First-principles data

With PBE0, we obtain for a neutral As interstitial in In2Ga2AsSb3 in Pm (32-atom cell) a theoretical widest gap in the density of states around E$_F$ of 0.959 eV, a theoretical HOMO-LUMO gap of 0.959 eV, a total spin magnetic moment of the cell of 1 Bohr magnetons and a max. atomic spin moment m$_s$ of 0.190 Bohr magnetons. With PET-MAD-S 1.6 (machine-learned potential), we obtain for orthorhombic AgCl$_3$F$_3$Te in Fmm2, #42 a volume per atom of 25.5 Å³/atom. Calculations on Pb incorporated on the Ti sublattice (site 1 of 7) in monoclinic C$_6$N$_2$Ti$_7$W in Pm, #6 (1 in every 14 substituted) with MS0 (remark: doubtful: it includes the strain energy of another functional's geometry) yield a ΔE$_{sub}$ of 9.47 eV. With DFT (PBEsol), we obtain for a (010) slab of NiAs-type IrSn (10.3-Å-thick slab) an electronic DOS in a window of about ±0.2 eV centered on the Fermi energy of 0.435 states/eV per atom. Calculations on a (110) slab of tetragonal Al$_2$RhTa in P4/mmm, #123 (16.5-Å-thick slab) with HSE06 hybrid DFT yield a vacuum work function of 4.40 eV. With PET-OMat-S (machine-learned potential), we obtain for tetragonal MoNb$_2$W in P4/mmm, #123 an elastic modulus C$_{44}$ of 41.44 GPa, a polycrystalline Poisson's ratio ν (Hill average) of 0.382, a longitudinal wave velocity of the polycrystalline aggregate of 5.097 km s⁻¹, a transverse wave speed c$_T$ in a polycrystalline solid of 2.230 km s⁻¹ and a Debye temperature from elastic wave velocities of 291.4 K. Calculations on Ga substituting for Sn in NbNi2Sn in Fm-3m (1 in 8) with DFT-LDA (remark: doubtful: it includes the strain energy of another functional's geometry) yield a ΔE$_{sub}$ of -0.74 eV. Calculations on monoclinic AlAs$_2$Ga$_5$P$_4$ in Pm, #6 with HSE06 hybrid DFT yield a formation enthalpy of -0.52 eV per atom.